a-InGaZnO4 (low density, 5.53 g/cc), O atom (bonded to 1 In and 2 Ga; 2.41 Å from the defect) at an O vacancy (charge +2; the missing O was bonded to 1 In, 2 Ga and 1 Zn; nearest metals In at 2.4 Å, Ga at 2.5 Å, Zn at 2.5 Å, Ga at 2.7 Å and Ga at 3.3 Å) by LAK on r2SCAN geometries (remark: such values missed their lab check; a learned potential made the glass) → electric quadrupole coupling constant C_Q of the O-17 nucleus 6.00 MHz